DFT results

NaLiMgGe (F-43m)
functional: r2SCAN+rVV10
shear modulus μ: 30 GPa
Young's modulus: 72 GPa

monoclinic Fe₂O₂(TeO₃) (P2₁/c)
functional: r2SCAN+U
formation energy per atom: -1.50 eV per atom

tetragonal K₂Zn₆O₇ (P4₂/mnm)
functional: r2SCAN
formation energy per atom: -1.60 eV per atom

monoclinic Cu₂CdSnTe₃Se (Cm), (100) facet
functional: r2SCAN
remark: may be polar
surface formation energy: 0.37 J m⁻²

PbCl2-type BaBrCl (Pnma)
functional: r2SCAN+rVV10
calculated VBM–CBM gap: 4.89 eV

SrVSe3 (P21)
functional: HSE06
calculated VBM–CBM gap: 0.88 eV

Sn5S4Cl2 (Pma2)
functional: r2SCAN+rVV10
ρ: 4.15 g cm⁻³
ΔE vs. competing phases: 82 meV atom⁻¹
E_coh per atom: 3.56 eV per atom

monoclinic Ba₂ZnSi₂O₇ (C2/c)
functional: HSE06
calculated direct band gap: 6.07 eV

Ruddlesden–Popper Ba₃Zr₂O₇
functional: an optimally tuned hybrid with spin-orbit coupling
calculated VBM–CBM gap: 5.33 eV

cubic Zr₂RhCu (Fm3̄m), (111) facet
functional: r2SCAN+rVV10
WF: 3.43 eV

orthorhombic LaThTe₆ (Amm2)
functional: r2SCAN
formation energy per atom: -1.19 eV per atom

rhombohedral ordered LaTe₀.₇₅S₀.₂₅ (R3̄m)
functional: LDA
net magnetic moment μ: 0.00 μB per atom